Calculated properties

Q: What does ωB97X-D3(BJ) give for a ligand-exchange intermediate for IrF6(g) + SiH(CH3)3(g) → IrHF5(g) + SiF(CH3)3(g) (quartet, whose only reacting bonds are the old Ir-F and the new Si-F)?
A: The distance between the Ir and F atoms whose bond is broken in the reaction is 2.07 angstrom, the Ir-F MBO (bond broken on reaction) is 0.31, the distance between the Si and H atoms whose bond is broken in the reaction is 4.46 angstrom, the Si-H MBO (bond broken on reaction) is 0.00, the Ir–H separation for the bond created by the reaction is 5.75 angstrom and the Ir-H MBO (bond formed on reaction) is 0.00.

Q: What does ωB97X-D3(BJ) give for the product complex (PC) for the ligand exchange IrF6(g) + TiCl4(g) → IrClF5(g) + TiCl3F(g) (quartet state)?
A: The distance between the Ir and F atoms whose bond is broken in the reaction is 3.60 angstrom, the Ir-F MBO (bond broken on reaction) is 0.00, the distance between the Ti and Cl atoms whose bond is broken in the reaction is 3.94 angstrom, the Ti-Cl MBO (bond broken on reaction) is 0.00, the Ir–Cl separation for the bond created by the reaction is 2.27 angstrom and the Ir-Cl MBO (bond formed on reaction) is 0.84.

Task: estimate the ωB97X-D3(BJ) result for the ligand-exchange pathway from IrF6 + BCl3 to IrClF5 + BCl2F in the gas phase.
Answer: distance between the Ir and F atoms of the reacting bond in the first reactant 1.83 angstrom, BO_Mayer(Ir–F) of the reacting bond in reactant 1 0.96, Hirshfeld partial charge on the Ir atom of the first reactant 0.87 e, B–Cl interatomic distance for the bond undergoing reaction in the second reactant 1.74 angstrom, B–Cl Mayer bond order in the second reactant (reacting bond) 1.33 and charge on the boron centre in the second reactant by Hirshfeld partitioning 0.16 e

Q: What does ωB97X-D3(BJ) give for the gas-phase ligand exchange IrF6 + SiCl4 → IrClF5 + SiCl3F?
A: The distance between the Ir and F atoms of the reacting bond in the first reactant is 1.83 angstrom, the BO_Mayer(Ir–F) of the reacting bond in reactant 1 is 0.96, the Hirshfeld partial charge on the Ir atom of the first reactant is 0.87 e, the Si–Cl interatomic distance for the bond undergoing reaction in the second reactant is 2.02 angstrom, the Si–Cl Mayer bond order in the second reactant (reacting bond) is 1.25 and the charge on the silicon centre in the second reactant by Hirshfeld partitioning is 0.34 e.

Q: What does ωB97X-D3(BJ) give for the product complex (PC) for the ligand exchange IrF6(g) + Al(CH3)2Cl(g) → IrClF5(g) + Al(CH3)2F(g) (quartet state)?
A: The distance between the Ir and F atoms whose bond is broken in the reaction is 3.87 angstrom, the Ir-F MBO (bond broken on reaction) is 0.00, the distance between the Al and Cl atoms whose bond is broken in the reaction is 3.69 angstrom, the Al-Cl MBO (bond broken on reaction) is 0.00, the Ir–Cl separation for the bond created by the reaction is 2.18 angstrom and the Ir-Cl MBO (bond formed on reaction) is 1.22.

Q: What does ωB97X-D3(BJ) give for the IrF6 + SiCl4 → IrClF5 + SiCl3F ligand-exchange transition state in the gas phase (quartet path, step 1 of 2)?
A: The distance between the Ir and F atoms whose bond is broken in the reaction is 1.95 angstrom, the Ir-F MBO (bond broken on reaction) is 0.54, the distance between the Si and Cl atoms whose bond is broken in the reaction is 2.12 angstrom, the Si-Cl MBO (bond broken on reaction) is 0.92, the Ir–Cl separation for the bond created by the reaction is 3.50 angstrom and the Ir-Cl MBO (bond formed on reaction) is 0.11.